First-principles data

PBE run on In2ClBr, 2D sheet finished: effective mass of electrons = 0.32 m0
PBE run on GeSnO4 (Cmmm) finished: effective mass of electrons = 0.15 m0
PBEsol run on AgTaO3 (#167) finished: effective mass of electrons = 0.45 m0
r2SCAN+D3(BJ) run on Ga2AlSb3 (I-4m2) finished: effective mass of electrons = 0.07 m0